Calculated properties

derived from AMSET without the carriers' screening of phonons (r²SCAN's bands fitted to HSE06's, with spin-orbit coupling), and from the phonons' Boltzmann equation (r²SCAN+rVV10) run on Zn3In2Te6 (C2), temperature: 300 finished: dimensionless figure of merit at 900 K, optimized over hole concentration, with the phonon thermal conductivity scaled from 300 K = 0.748
derived from AMSET without the carriers' screening of phonons (r²SCAN's bands fitted to HSE06's, with spin-orbit coupling), and from the phonons' Boltzmann equation (r²SCAN) run on Ga3AlN4 (gallium aluminum nitride) (Pm, monoclinic) finished: dimensionless figure of merit at 900 K, optimized over hole concentration, with the phonon thermal conductivity scaled from 300 K = 0.028
derived from AMSET without the carriers' screening of phonons (r²SCAN's bands fitted to HSE06's, with spin-orbit coupling), and from the phonons' Boltzmann equation (r²SCAN+U+rVV10) run on Hg2WO4 (C2/c) finished: dimensionless figure of merit at 900 K, optimized over hole concentration, with the phonon thermal conductivity scaled from 300 K = 0.3645
derived from AMSET without the carriers' screening of phonons (r²SCAN's bands fitted to HSE06's, with spin-orbit coupling), and from the phonons' Boltzmann equation (r²SCAN) run on Na2MgGeO4 (Pc, monoclinic) finished: dimensionless figure of merit at 900 K, optimized over hole concentration, with the phonon thermal conductivity scaled from 300 K = 0.0186
derived from AMSET without the carriers' screening of phonons (r²SCAN's bands fitted to HSE06's, with spin-orbit coupling), and from the phonons' Boltzmann equation (r²SCAN+rVV10) run on PbSiO3 (lead metasilicate) (R-3, rhombohedral) finished: dimensionless figure of merit at 900 K, optimized over hole concentration, with the phonon thermal conductivity scaled from 300 K = 0.0496
derived from AMSET without the carriers' screening of phonons (r²SCAN's bands fitted to HSE06's, with spin-orbit coupling), and from the phonons' Boltzmann equation (r²SCAN+rVV10) run on InSbS3 (Pnma, orthorhombic) finished: dimensionless figure of merit at 900 K, optimized over hole concentration, with the phonon thermal conductivity scaled from 300 K = 0.817
derived from AMSET without the carriers' screening of phonons (r²SCAN's bands fitted to HSE06's, with spin-orbit coupling), and from the phonons' Boltzmann equation (r²SCAN) run on antifluorite magnesium silicide finished: dimensionless figure of merit at 900 K, optimized over hole concentration, with the phonon thermal conductivity scaled from 300 K = 0.988
derived from AMSET without the carriers' screening of phonons (r²SCAN's bands fitted to HSE06's, with spin-orbit coupling), and from the phonons' Boltzmann equation (r²SCAN+rVV10) run on MgHg3S4 (I-42m), temperature: 900, bands: hse06, carriers: holes, doping: 19 finished: dimensionless figure of merit at 900 K, optimized over hole concentration, with the phonon thermal conductivity scaled from 300 K = 2.19
derived from AMSET without the carriers' screening of phonons (r²SCAN's bands fitted to HSE06's, with spin-orbit coupling), and from the phonons' Boltzmann equation (r²SCAN+rVV10) run on BeAl2SiN4 (Pc, monoclinic), temperature: 900, bands: hse06, carriers: holes, doping: 19 finished: dimensionless figure of merit at 900 K, optimized over hole concentration, with the phonon thermal conductivity scaled from 300 K = 0.0221
derived from AMSET without the carriers' screening of phonons (r²SCAN's bands fitted to HSE06's, with spin-orbit coupling), and from the phonons' Boltzmann equation (r²SCAN+rVV10) run on MgIn2SnAs4 (magnesium indium tin arsenide) (I-42m, tetragonal) finished: dimensionless figure of merit at 900 K, optimized over hole concentration, with the phonon thermal conductivity scaled from 300 K = 0.63
derived from AMSET without the carriers' screening of phonons (r²SCAN's bands fitted to HSE06's, with spin-orbit coupling), and from the phonons' Boltzmann equation (r²SCAN) run on SnGe2O6 (P42/mnm), temperature: 300 finished: dimensionless figure of merit at 900 K, optimized over hole concentration, with the phonon thermal conductivity scaled from 300 K = 0.0212
derived from AMSET without the carriers' screening of phonons (r²SCAN's bands fitted to HSE06's, with spin-orbit coupling), and from the phonons' Boltzmann equation (r²SCAN+rVV10) run on GeSeS (I2_12_12_1, orthorhombic), temperature: 300 finished: dimensionless figure of merit at 900 K, optimized over hole concentration, with the phonon thermal conductivity scaled from 300 K = 0.335
derived from AMSET without the carriers' screening of phonons (r²SCAN's bands fitted to HSE06's, with spin-orbit coupling), and from the phonons' Boltzmann equation (r²SCAN+rVV10) run on CdZn2Te3 (cadmium zinc telluride) (Cc, monoclinic) finished: dimensionless figure of merit at 900 K, optimized over hole concentration, with the phonon thermal conductivity scaled from 300 K = 0.619
derived from AMSET without the carriers' screening of phonons (r²SCAN's bands fitted to HSE06's, with spin-orbit coupling), and from the phonons' Boltzmann equation (r²SCAN+U) run on TiGe2O6 (P42/mnm), temperature: 300 finished: dimensionless figure of merit at 900 K, optimized over hole concentration, with the phonon thermal conductivity scaled from 300 K = 0.0326
derived from AMSET without the carriers' screening of phonons (r²SCAN's bands fitted to HSE06's, with spin-orbit coupling), and from the phonons' Boltzmann equation (r²SCAN) run on SrTiN2 (strontium titanium nitride) (P4/nmm, tetragonal) finished: dimensionless figure of merit at 900 K, optimized over hole concentration, with the phonon thermal conductivity scaled from 300 K = 0.497